Simulation summary

* Pb(OH)Cl (P63mc): r2SCAN+rVV10 ρ_calc 5.85 g/cm^3, energy relative to competing phases 48 meV per atom, cohesive energy 3.68 eV/atom [experimental value: Pb(OH)Cl (laurionite, Pnma): density = 6.24 g/cm³ (artificial crystals)]
* Ni2CsTe2 (I4/mmm): r2SCAN ρ_calc 6.30 g/cm^3, energy relative to competing phases 39 meV per atom, cohesive energy 3.38 eV/atom, density of states at the Fermi energy 0.36 per eV per atom
* KSbO3 (Pm-3m): r2SCAN ρ_calc 5.57 g/cm^3, cohesive energy 4.08 eV/atom, density of states at the Fermi energy 0.035 per eV per atom
* NbLuO4 (Cmcm): PBE ρ_calc 5.70 g/cm^3, energy relative to competing phases 98 meV per atom, cohesive energy 6.96 eV/atom
* TiWGeC (P63mc): r2SCAN ρ_calc 9.96 g/cm^3, energy relative to competing phases 54 meV per atom, cohesive energy 6.49 eV/atom, density of states at the Fermi energy 0.28 per eV per atom
* Mo2SiSe6 (P2): r2SCAN+D4 ρ_calc 4.88 g/cm^3, energy relative to competing phases 29 meV per atom
* V2MnCl6 (Pnn2): r2SCAN+U+rVV10 ρ_calc 3.11 g/cm^3, energy relative to competing phases 51 meV per atom
* InVO4 (Cmcm): PBE ρ_calc 4.49 g/cm^3, energy relative to competing phases -61 meV per atom, cohesive energy 5.42 eV/atom [experimental value: InVO4 (phase not stated): density = 4.61 g/cm³ (crystalline phase)]
* MnMg2H7 (P4_2nm): r2SCAN ρ_calc 2.52 g/cm^3, cohesive energy 2.52 eV/atom
* CuRuMn4 (P4/nmm): r2SCAN ρ_calc 7.85 g/cm^3, cohesive energy 3.97 eV/atom, density of states at the Fermi energy 0.63 per eV per atom
* Al2Au2Sr (P4/nmm): r2SCAN ρ_calc 8.38 g/cm^3, cohesive energy 3.86 eV/atom, density of states at the Fermi energy 0.45 per eV per atom
* Ga4Hf (I4/mmm): PBE ρ_calc 8.50 g/cm^3, cohesive energy 3.67 eV/atom, density of states at the Fermi energy 0.32 per eV per atom
* Mn2BaSb2 (I4/mmm): r2SCAN+rVV10 ρ_calc 5.91 g/cm^3, energy relative to competing phases -92 meV per atom, cohesive energy 3.69 eV/atom
* Li3Na2B5O10 (P2_1/c): r2SCAN ρ_calc 2.41 g/cm^3, energy relative to competing phases 27 meV per atom, cohesive energy 5.80 eV/atom
* ZrMg2Se4 (Cmmm): r2SCAN ρ_calc 4.60 g/cm^3, energy relative to competing phases 33 meV per atom, cohesive energy 4.23 eV/atom
* Ag3CsS2 (R-3m): r2SCAN ρ_calc 4.21 g/cm^3, energy relative to competing phases 115 meV per atom, cohesive energy 2.95 eV/atom
* Lu5Pt3 (P63/mcm): r2SCAN ρ_calc 13.74 g/cm^3, energy relative to competing phases 29 meV per atom, cohesive energy 5.94 eV/atom, density of states at the Fermi energy 0.77 per eV per atom
* Ca2LuI6 (P2/m): r2SCAN+rVV10 ρ_calc 4.86 g/cm^3, energy relative to competing phases 60 meV per atom, cohesive energy 3.60 eV/atom, density of states at the Fermi energy 0.00 per eV per atom
* Co6H (R-3m): r2SCAN ρ_calc 8.84 g/cm^3, cohesive energy 4.34 eV/atom, density of states at the Fermi energy 0.753 per eV per atom
* K4Ru2OCl10 (I4/mmm): r2SCAN+rVV10 ρ_calc 2.89 g/cm^3, energy relative to competing phases -5 meV per atom, cohesive energy 3.55 eV/atom
* Cs3CeF6 (Fm-3m): r2SCAN+U ρ_calc 4.11 g/cm^3
* BiNb2Ti (Ama2): r2SCAN ρ_calc 9.69 g/cm^3, cohesive energy 5.03 eV/atom, density of states at the Fermi energy 1.19 per eV per atom
* KFeO2 (Immm): r2SCAN+U ρ_calc 3.17 g/cm^3, energy relative to competing phases 120 meV per atom
* schafarzikite-type CoSb2O4: r2SCAN+U ρ_calc 5.60 g/cm^3, energy relative to competing phases -26 meV per atom
* Be4CuCo (F-43m): r2SCAN ρ_calc 5.11 g/cm^3, energy relative to competing phases 69 meV per atom, cohesive energy 4.09 eV/atom, density of states at the Fermi energy 0.40 per eV per atom
* ZnGdI5 (P4/n): r2SCAN+rVV10 ρ_calc 5.20 g/cm^3, energy relative to competing phases 58 meV per atom, cohesive energy 3.03 eV/atom
* AlNiTa (Cmcm): r2SCAN ρ_calc 10.64 g/cm^3, energy relative to competing phases -11 meV per atom, cohesive energy 5.89 eV/atom
* TmCo3B2 (P6/mmm): r2SCAN ρ_calc 9.69 g/cm^3, energy relative to competing phases 10 meV per atom, density of states at the Fermi energy 0.34 per eV per atom
* TiKF4 (Immm): r2SCAN+U ρ_calc 2.60 g/cm^3, energy relative to competing phases 44 meV per atom
* U2BN (R-3m): r2SCAN ρ_calc 14.80 g/cm^3, cohesive energy 6.35 eV/atom, density of states at the Fermi energy 1.117 per eV per atom
* Be2(BF4)F3 (C2): r2SCAN ρ_calc 2.14 g/cm^3, energy relative to competing phases 6 meV per atom, cohesive energy 5.29 eV/atom
* Sn4Co3Ta5 (P-43m): r2SCAN ρ_calc 11.39 g/cm^3, energy relative to competing phases 362 meV per atom, cohesive energy 5.43 eV/atom, density of states at the Fermi energy 0.73 per eV per atom